Simulation summary

According to r2SCAN, rhombohedral TaNb₂TiC₃ (No. 160) has a formation enthalpy of -0.73 eV atom⁻¹.

According to optB88-vdW, Sn5S4Te (C2/m) (remark: doubtful: it includes the strain energy of another functional's geometry) has a formation enthalpy of -0.53 eV atom⁻¹.

At the PBEsol level, cubic RhRuP (No. 216) shows a formation enthalpy of -0.57 eV atom⁻¹.

At the HSE06 level, tetragonal Cu₃Rh₂ (No. 139) (remark: doubtful) shows a formation enthalpy of 0.06 eV atom⁻¹.

According to r²SCAN+D4, tetragonal CuKCs₄O₂Te (No. 123) has a formation enthalpy of -1.18 eV atom⁻¹.

At the rMS-RPBEl level, MgAu3In2 (P-3m1) (remark: doubtful: it includes the strain energy of another functional's geometry) shows a formation enthalpy of -0.31 eV atom⁻¹.

At the r²SCAN+D3(BJ)+SOC level, orthorhombic Al₃SbTe₂ (No. 71) (remark: doubtful: it includes the strain energy of another functional's geometry) shows a formation enthalpy of -0.17 eV atom⁻¹.

According to MS-PBEl, hexagonal PtLa (No. 194) has a formation enthalpy of -1.12 eV atom⁻¹. In the lab, PtLa (Cmcm) shows a formation enthalpy of -199 kJ/mol (298 K, high temperature calorimetry).

According to MS-B86bl, Ti4AuSnC2 (P-6m2) has a formation enthalpy of -0.75 eV atom⁻¹.

According to BLYP+D3, rhombohedral ordered Mg₀.₄Hg₀.₄Zn₀.₂Te (No. 160) has a formation enthalpy of -0.55 eV atom⁻¹.

At the vdW-DF-cx level, La2Pt2SbAs (C2/m) shows a formation enthalpy of -1.18 eV atom⁻¹.

According to r2SCAN, tetragonal Ti₂ZrScSb₂ (No. 107) has a formation enthalpy of -0.77 eV atom⁻¹.

At the HSE06 level, SrCaLa2Pt (P4/mmm) shows a formation enthalpy of -0.49 eV atom⁻¹.

According to optB88-vdW, CaNi2Ge2 (I4/mmm) (remark: doubtful: it includes the strain energy of another functional's geometry) has a formation enthalpy of -0.54 eV atom⁻¹.

According to HSE06, monoclinic ordered TaAs₀.₂₅P₀.₇₅ (No. 8) has a formation enthalpy of -1.01 eV atom⁻¹.

According to SG4, rhombohedral KGeP (No. 160) has a formation enthalpy of -0.27 eV atom⁻¹.

According to HSE06, rhombohedral MoW₄Ta₂ (No. 166) has a formation enthalpy of -0.14 eV atom⁻¹.

According to HSE06, orthorhombic AlCuAu (No. 40) has a formation enthalpy of -0.32 eV atom⁻¹.

According to PBEsol, chalcopyrite CuGaSe2 (I-42d) has a formation enthalpy of -0.46 eV atom⁻¹. Experimentally, CuGaSe2 (I-42d) has a formation enthalpy of -316.6 kJ/mol.

At the r2SCAN level, monoclinic Cu₈WCr (No. 10) shows a formation enthalpy of 0.21 eV atom⁻¹.

At the r²SCAN+SOC level, tetragonal InTi₂HfB (No. 123) shows a formation enthalpy of -0.46 eV atom⁻¹.

At the PBEsol level, tetragonal CdBeGeO₄ (No. 82) shows a formation enthalpy of -1.87 eV atom⁻¹.

At the r²SCAN+rVV10 level, orthorhombic PbSnSeTe (No. 31) shows a formation enthalpy of -0.44 eV atom⁻¹.

At the rSCAN level, rhombohedral SnAu₂Sb₂ (No. 166) (remark: doubtful: it includes the strain energy of another functional's geometry) shows a formation enthalpy of -0.03 eV atom⁻¹.

At the r2SCAN level, orthorhombic BAl₃P₃Sb (No. 38) shows a formation enthalpy of -0.40 eV atom⁻¹.

According to LAK, tetragonal Sn₂Hf₂O (No. 123) has a formation enthalpy of -0.65 eV atom⁻¹.

According to WC, trigonal RhLiRbCsBr₆ (No. 156) has a formation enthalpy of -1.36 eV atom⁻¹.

At the r²SCAN+rVV10 level, hexagonal AlNiSc (No. 189) shows a formation enthalpy of -0.64 eV atom⁻¹.

According to PET-OMat-S (machine-learned potential), Hf4Ge4Se3S (I4mm) has a formation enthalpy of -0.95 eV atom⁻¹.

According to N12, rhombohedral Hg₆MgSe₅Te₂ (No. 160) has a formation enthalpy of -0.24 eV atom⁻¹.

According to optB88-vdW, orthorhombic Sc₄AsP₂Te (No. 65) (remark: doubtful: it includes the strain energy of another functional's geometry) has a formation enthalpy of -1.46 eV atom⁻¹.

At the r2SCAN level, monoclinic AgYSSe (No. 4) shows a formation enthalpy of -1.51 eV atom⁻¹.